First-principles data

1. MgNiH2 [P4/mmm], +2% biaxial strain in the (001) plane: DFT-PBEsol (remark: doubtful) strain along the (001) plane normal -1.724 %